{"compound": "cobalt boride (Co₂B)", "space_group": "I4/mcm", "method": "r2SCAN", "bulk modulus K [GPa]": 281}
{"compound": "RhAs2", "space_group": "P21/c", "method": "r2SCAN", "bulk modulus K [GPa]": 147}
{"compound": "cesium lithium chloride (CsLiCl₂)", "space_group": "P4/nmm", "method": "r2SCAN", "bulk modulus K [GPa]": 20}
{"compound": "CsAsCl₄", "space_group": "Pbcm", "method": "r2SCAN", "bulk modulus K [GPa]": 8}